Calculated properties

| Compound | System | Method | Remark | Forward activation barrier from the adsorbed reactant [eV] |
|---|---|---|---|---|
| reaction Al(C2H5)(acac)* → Al(acac)* + C2H5* on Al-terminated Ni2Al3(10-11) | acac: acetylacetonate | rev-vdW-DF2 | this method missed its lab check; the saddle has no imaginary mode on a rigid slab | 0.77 |